{"formula": "As2BaPt2", "sg": "I4/mmm", "xc": "revTPSS", "remark": "doubtful: it includes the strain energy of another functional's geometry", "E_f [eV/atom]": -0.71}
{"formula": "Al3NiRu2", "sg": "Cmmm", "xc": "r2SCAN meta-GGA", "lattice constant a [Å]": 4.107, "unit-cell edge length b [Å]": 12.36, "c [Å]": 3.022, "ρ_calc [g/cm3]": 7.399, "avg. NN distance r_NN [Å]": 2.523}
{"formula": "C2Hf2NNb", "sg": "I4mm", "case": "on the lattice of Hf2ZrC2N", "xc": "PBEsol+DMFT", "largest paramagnetic-state d-shell local moment at long times [μ_B]": 0.055, "maximum short-time (τ = 0) d-shell moment [μ_B]": 1.655, "quasiparticle mass enhancement": 1.040}
{"formula": "ordered Hf0.5Ti0.5B2", "sg": "Pmmm", "xc": "SevenNet-l3i5 (machine-learned potential)", "E_f [eV/atom]": -1.04}
{"formula": "ZnHgSe2", "sg": "Cmmm", "xc": "r2SCAN meta-GGA", "electron effective mass [m0]": 0.05}
{"formula": "Ag10InSn", "sg": "C2/m", "case": "+3% biaxial strain in the (001) plane, other dimensions held", "xc": "TM", "density of electronic states g(E) within roughly 0.4 eV on either side of the Fermi level [states/eV per atom]": 0.285}
{"formula": "fcc strontium", "xc": "r2SCAN meta-GGA", "lattice constant a [Å]": 6.097, "ρ_calc [g/cm3]": 2.568, "avg. NN distance r_NN [Å]": 4.311, "shortest distance between strontium and a neighbouring atom [Å]": 4.311, "observed": "a = 6.085 Å (α, fcc, 298 K), density = 2.6 g/cm³ (α (fcc))"}
{"formula": "BIn2NP2", "sg": "Cm", "case": "-2.25% uniaxial strain along [001]", "xc": "DFT (PBEsol)", "density of electronic states g(E) within roughly 0.2 eV on either side of the Fermi level [states/eV per atom]": 0.050, "E_strain [meV/atom]": 2.893, "uniaxial tensile stress (negative in compression) [GPa]": -2.433}
{"formula": "GePb2Si2C4Sn", "sg": "P1", "case": "+0.5% uniaxial strain along [001]", "xc": "PET-MAD-S 1.6 (machine-learned potential)", "average volume per atom [Å3/atom]": 16.3}
{"formula": "H4PdSr2", "sg": "I4/mmm", "xc": "r2SCAN meta-GGA", "ρ_calc [g/cm3]": 4.522, "avg. NN distance r_NN [Å]": 2.092, "lattice constant a [Å]": 3.817, "c [Å]": 14.40, "average distance from the Sr site to its 8 nearest neighbors [Å]": 2.576}
{"formula": "PtNiGeSi", "sg": "Pmm2", "case": "at 2.5 GPa", "xc": "HSEsol", "average volume per atom [Å3/atom]": 13.2}
{"formula": "Ba3Sr4O7", "sg": "Immm", "case": "-1.2% uniaxial strain along [001]", "xc": "optB88-vdW", "E_strain [meV/atom]": 1.082, "uniaxial tensile stress (negative in compression) [GPa]": -1.481}
{"formula": "AlMoNbTi3", "sg": "I4/mmm", "xc": "DFT (PBEsol)", "c33 [GPa]": 201.7, "c44 [GPa]": 37.79, "ν_VRH": 0.364, "longitudinal sound speed in the polycrystalline material [km/s]": 5.669, "transverse sound velocity v_t of the polycrystalline aggregate [km/s]": 2.621, "Debye temperature from elastic wave velocities [K]": 348.1}
{"formula": "AsAuCa", "sg": "P63mc", "xc": "HSE06 hybrid DFT", "remark": "doubtful: it includes the strain energy of another functional's geometry", "E_f [eV/atom]": -0.94}
{"formula": "Na2Rh", "sg": "Fm-3m", "xc": "r2SCAN meta-GGA", "density of electronic states g(E) within roughly 0.2 eV on either side of the Fermi level [states/eV per atom]": 1.362, "average electron speed at the Fermi level [10⁵ m/s]": 1.180, "degree of spin polarisation around E_F [%]": -95.21, "largest local magnetic moment (spin contribution) [μ_B]": 1.101}
{"formula": "AuInO2", "sg": "R-3m", "xc": "BEEF-vdW", "density of electronic states g(E) within roughly 0.2 eV on either side of the Fermi level [states/eV per atom]": 0.209, "average electron speed at the Fermi level [10⁵ m/s]": 1.717}